compound & space group & system & theory & remark & result \\
\hline
ilmenite-type MnNaCl$_{3}$ & - & - & PBEsol+DMFT & - & maximum dynamically screened moment of a d shell in the paramagnetic state 4.876 μB; maximum instantaneous local moment of a d shell 4.888 μB \\
Zr$_{2}$ZnSi (zirconium zinc silicide) & Amm2, no. 38 & (010)-oriented surface, 3.8 Å thick layer & r2SCAN & - & mean nearest-neighbour distance 2.575 angstrom; film thickness (nucleus to nucleus) 2.470 angstrom; shortest interatomic distance 2.491 angstrom \\
Cd3AlGa2Bi3Te3 & Cm & - & PBEsol & - & E$_{f}$ -0.1 eV/atom \\
La-Co-Pd compound La$_{4}$CoPd & P2/m, no. 10 & - & MACE-MPA-0 (machine-learned potential) & - & cell volume per atom 32 Å3/atom \\
Mg$_{2}$PtGaO$_{6}$ (magnesium platinum gallium oxide) & R3, no. 146 & Cd-for-Ga substitution, 1 out of 4 & r2SCAN & - & DOS near E$_{F}$ (about ±0.4 eV) 0.461 states/eV per atom \\
ordered Mg$_{0.4}$Cd$_{0.6}$S & I$\bar{4}$m2, no. 119 & (100)-oriented surface, 6.1 Å thick layer & SOGGA & - & E$_{vac}$ − E$_{CBM}$ 3.8 eV \\
Sc-Zr-Ti-Al compound ScZrTiAl & P4/nmm, no. 129 & (100)-oriented surface, 8.3 Å thick layer & r²SCAN+SOC & - & electron work function 3.5 eV \\
BaAgInP$_{2}$ (barium silver indium phosphide) & C2/m, no. 12 & (100)-oriented surface, 12.9 Å thick layer & MS-B86bl & doubtful: it includes the strain energy of another functional's geometry & surface energy 0.3 J/m² \\
CaMg2CdTe3Se & Immm & - & PET-MAD-S 1.6 (machine-learned potential) & - & VRH shear modulus G 28.11 GPa; Young's modulus E in the Hill approximation 70.53 GPa; highest phonon frequency at q = 0 for the cell used in the calculation 219.9 cm^-1; Poisson's ratio from the Hill-averaged bulk and shear moduli 0.255; longitudinal wave speed c$_{L}$ in a polycrystal 4.104 km/s; speed of sound (shear waves, polycrystal) 2.355 km/s \\
Rh-Co-Ni compound RhCo$_{2}$Ni & I4/mmm, no. 139 & (100)-oriented surface, 5.4 Å thick layer & r2SCAN & - & electron work function 4.7 eV \\
Nb-Rh-Al compound NbRh$_{2}$Al$_{3}$ & P4/mmm, no. 123 & Hg-for-Al substitution (8-fold site), 1 out of 12 & OFR2 & doubtful: it includes the strain energy of another functional's geometry & substitution energy 3.1 eV \\
Ba-Sr-Au compound Ba$_{2}$SrAu$_{6}$ & P6/mmm, no. 191 & (10$\bar{1}$0)-oriented surface, 21.4 Å thick layer & PBEsol & - & DOS near E$_{F}$ (about ±0.2 eV) 0.311 states/eV per atom \\
ordered InP$_{0.125}$As$_{0.875}$ & Amm2, no. 38 & - & GW (G0W0@r²SCAN) & - & theoretical largest E$_{g}$ near the Fermi energy 0.256 eV; theoretical energy separation between the highest filled and lowest empty states 0.256 eV \\
La2Zn6Ge3 & P-62m & (10-10) surface, 6.6 Å film & MACE-MPA-0 (machine-learned potential) & - & surface energy 0.9 J/m² \\
Sr-Mg-Ag compound SrMg$_{2}$Ag & Cmcm, no. 63 & - & PBEsol & - & Debye temperature derived from elastic moduli 248.0 K \\
Mg-Y compound Mg$_{5}$Y & P4/mmm, no. 123 & (101)-oriented surface, 10.0 Å thick layer & r²SCAN+D3(BJ) & - & surface energy 1.1 J/m² \\
W-Mn-Ni compound WMnNi$_{2}$ & I4/mmm, no. 139 & (100)-oriented surface, 3.5 Å thick layer & PBEsol & - & surface energy 3.0 J/m² \\
K$_{2}$CdN$_{12}$ (potassium cadmium nitride) & C2/m, no. 12 & neutral vacancy on the N sublattice (site 4 of 6), 45 atoms/cell & DD-r²SCANH & - & theoretical energy separation between the highest filled and lowest empty states 3.327 eV; total spin magnetic moment of the cell 1 μB; max. atomic spin moment m$_{s}$ 0.246 μB \\
Sc-Hf-Zn compound Sc$_{2}$HfZn$_{6}$ & P6/mmm, no. 191 & neutral Hf-on-Sc antisite, 27 atoms/cell & r2SCAN & - & DOS near E$_{F}$ (about ±0.4 eV) 0.608 states/eV per atom \\
PtSe & P42/m & neutral Pt vacancy (site 2 of 3), 32-atom cell, Pt-rich & r2SCAN & - & formation energy E$_{f}$ 1.7 eV \\
Sr-Mg-La compound SrMg$_{6}$La$_{5}$ & - & (001)-oriented film, slab thickness ca. 8 Å, Miller indices {110} in the underlying cubic lattice, Nd substitution at the outermost La positions & PBEsol & doubtful & DOS near E$_{F}$ (about ±0.2 eV) 2.899 states/eV per atom \\
Rb$_{2}$MnCu$_{2}$Te$_{4}$ (rubidium manganese copper telluride) & - & (110)-oriented film, approximately 8 Å thick, indexed in the ordered unit cell, with S on the outermost Te sites & PBEsol & - & magnetization M 0.3 μB/atom \\
In-Al compound In$_{6}$Al$_{7}$ & R$\bar{3}$m, no. 166 & (10$\bar{1}$1)-oriented surface, 14.3 Å thick layer & HISS & - & theoretical band gap 0.0 eV \\
YFeIrSi2 & I-4m2 & Co substituting for Fe, 1 in 5 & LDA & - & DOS near E$_{F}$ (about ±0.4 eV) 0.501 states/eV per atom \\